Computed values

compound & case & functional & remark & minimum log10 ratio of the uptake rate on W(110) to that on Si3N4 at 250 °C & minimum log10 ratio of the uptake rate on W(110) to that on Si3N4 at 400 °C & minimum log10 ratio of the uptake rate on W(110) to that on Si3N4 at 550 °C & upper limit of log10 of the uptake rate on W(110) over that on Si3N4 at 250 °C & upper limit of log10 of the uptake rate on W(110) over that on Si3N4 at 400 °C & upper limit of log10 of the uptake rate on W(110) over that on Si3N4 at 550 °C \\
\hline
clean W(110) vs. a-Si3N4 bearing 4.3 NH2/nm² and 4.3 NH/nm² & initial uptake of MoCl5 after the inhibitor 3-hexyne (100 Pa; a full layer wherever it stays), precursor pressure of 10 Pa & transition-state theory on optB88-vdW//r²SCAN+rVV10 (no better than guessing on published processes) & r2SCAN+rVV10 missed its lab check on sticking probabilities; first steps on ideal surfaces, not a film's selectivity; one patch of a glass that a learned potential made; the limits are for a further step that takes 1 s or no time; the slab has a lower form; this approach missed its lab check on selectivity; uptake on Si3N4 may be too high; uptake on W(110) is rough & -21.6 & -20.7 & -19.7 & 0.0 & -9.2 & -7.9 \\